Crystal  Space group  Functional  Result
terbium ruthenium silicide (TbRu₂Si₂)  I4/mmm, no. 139  r²SCAN  unscreened plasma energy of free electrons 4.76 eV; least unscreened plasma energy over polarisations 4.23 eV; lowest plasmon 18.28 eV; sunlight absorbed by an opaque piece 48 %; daylight through a 10 nm film 30 %; width of hyperbolic range 0.00 eV
F3 Mn1 O4 Rb2 S1  P2₁/c, no. 14  r²SCAN+U  distance to the next valence band of its spin 0.34 eV
As1 C2 Ge1 Sc4  P6̄m2, no. 187  r²SCAN  mean Bader basin volume (Sc) 10.3 Å³; mean Bader basin volume (Ge) 28.9 Å³; mean Bader basin volume (C) 17.6 Å³; mean Bader basin volume (As) 26.5 Å³
hafnium nickel phosphide (HfNiP₂)  P4/nmm, no. 129  r²SCAN  elastic constant (C11) 276 GPa; elastic constant (C12) 103 GPa; elastic constant (C13) 125 GPa; elastic constant (C33) 264 GPa; elastic constant (C44) 86.7 GPa; elastic constant (C66) 93.9 GPa
intermetallic HfTa₁₄Nb  Cmmm, no. 65  r²SCAN  bulk modulus 193 GPa
intermetallic Sc₂Pt₂Ag  P4/mbm, no. 127  r²SCAN  interband ε2 (0.5 eV) 84; interband ε2 (0.75 eV) 49; interband ε2 (1 eV) 40; interband ε2 (1.25 eV) 25; interband ε2 (1.5 eV) 19; interband ε2 (2 eV) 9.7
FeWO3F2  Cmcm  r²SCAN+U  electrons per atom (filled shells, F 2p) 5.7; band centre from the valence band top (filled shells, F 2p) -4.90 eV
intermetallic LaFeSn₃  I4mm, no. 107  r²SCAN  interband ε2 (0.5 eV) 34; interband ε2 (0.75 eV) 29; interband ε2 (1 eV) 36; interband ε2 (1.25 eV) 37; interband ε2 (1.5 eV) 31; interband ε2 (2 eV) 23